Simulation summary

rock salt ZrC (Fm-3m), neutral carbon vacancy
functional: r2SCAN with the RPA's correction
RPA-corrected carbon vacancy formation energy: 1.29 eV